| crystal | symmetry | theory | calculated absorption onset energy minus bandgap [eV] | optical absorption edge at 10 μm⁻¹ (direct transitions only) [eV] | α_dir(589 nm) [per μm] | maximum theoretical PV efficiency for a 0.5-micrometer-thick absorber (direct absorption only) [%] |
|---|---|---|---|---|---|---|
| Cm6ReO12 | No. 148 | r2SCAN shifted to the HSE06 gap | 0.05 | 3.05 | 0.00 | 17.5 |
| ZnNiMnO(PO4)2 | Pnma | r2SCAN+U shifted to the HSE06 gap | 0.91 | 4.48 | 0.00 | 2.0 |
| K4UPu3O12 (potassium uranium plutonium oxide) | No. 71 | r2SCAN shifted to the HSE06 gap | 0.04 | 2.59 | 0.00 | 17.5 |
| BaP8 (barium phosphide) | No. 2 | r2SCAN shifted to the HSE06 gap | 0.41 | 2.26 | 4.9 | 19.0 |
| C15H17N3O3S | No. 2 | r2SCAN+rVV10 shifted to the HSE06 gap | 0.13 | 2.88 | 0.00 | 5.8 |
| FeNbF6 (iron niobium fluoride) | No. 2 | r2SCAN+U shifted to the HSE06 gap | 0.15 | 3.69 | 0.00 | 6.3 |
| CrN6H18I7 | No. 12 | r2SCAN+U+rVV10 shifted to the HSE06 gap | 0.15 | 2.55 | 0.00 | 12.0 |
| Na2Cr2SbS6 | C2/m | r2SCAN shifted to the HSE06 gap | 1.68 | 2.45 | 0.00 | 2.6 |
| PbAlRuO6 (lead aluminum ruthenium oxide) | No. 163 | r2SCAN shifted to the HSE06 gap | 0.16 | 2.17 | 4.5 | 20.7 |
| Sr4BiI5 (strontium bismuth iodide) | No. 12 | r2SCAN shifted to the HSE06 gap + SOC | 0.06 | 2.87 | 1.8 | 24.7 |
| K2GaSb2 | Pnma | r2SCAN+rVV10 shifted to the HSE06 gap | 0.06 | 2.04 | 11 | 28.4 |
| C12H8Eu2N4O14 | C2/c | r2SCAN+rVV10 shifted to the HSE06 gap | 0.10 | 2.80 | 0.00 | 8.6 |
| alpha-Cu7PSe6 | - | r2SCAN shifted to the HSE06 gap | 0.03 | 2.18 | 9.3 | 21.3 |
| K2RuCl4F2 | No. 12 | r2SCAN shifted to the HSE06 gap | 0.62 | 3.30 | 0.00 | 3.7 |
| K2LiLuAs2 | Ibam | r2SCAN+rVV10 shifted to the HSE06 gap | 0.68 | 2.82 | 0.44 | 12.1 |
| Na2MgThTe4 (sodium magnesium thorium telluride) | No. 10 | r2SCAN+rVV10 shifted to the HSE06 gap | 0.54 | 2.80 | 0.64 | 15.9 |